Computed values

Within DFT-r2SCAN, the (11-20) surface of TiAl (P-6m2) (7.1 Å film) is found to have a work function of 3.4 eV.

the antifluorite potassium sulfide (111) surface (8.6 Å film) was studied in PW91, where its ionization potential equals 3.3 eV.

ScAl3O6 (scandium aluminum oxide) (R3) was studied in DFT-PBEsol, where its shear modulus (Hill average) equals 120.0 GPa, its Young's modulus (Hill average) equals 304.4 GPa, its elastic constant C11 equals 411.6 GPa, its elastic constant C12 equals 172.0 GPa, its elastic constant C13 equals 115.9 GPa and its elastic constant C33 equals 355.3 GPa.

The (100) facet of CoNbO4 (cobalt niobium oxide) (C2/m) (5.8 Å film) was studied in BLYP, where its electron affinity equals 6.5 eV.